| Compound | Symmetry | Functional | Remark | Energy of formation [eV/atom] |
|---|---|---|---|---|
| Cd4SSe3 | Amm2 | PBEsol+D3(BJ) | doubtful: it includes the strain energy of another functional's geometry | -0.50 |
| rhombohedral CuAg2Sn3Sb3 | R3 | r²SCAN+rVV10 | - | 0.14 |
| hexagonal ZrTaSi | P-62m | PBEsol | - | -0.70 |
| triclinic Sc2AsPS8 | P1 | rev-vdW-DF2 | - | -0.96 |
| triclinic Sn3TeSeS2 | P-1 | TM | doubtful: it includes the strain energy of another functional's geometry | -0.40 |
| tetragonal Ga2SiS | I-42d | PBEsol | - | -0.27 |
| monoclinic Hf3S4SeTe | Cm | rVV10 | - | -1.46 |
| rhombohedral Mg2Cd3SeTe4 | R3m | LDA | doubtful: it includes the strain energy of another functional's geometry | -0.55 |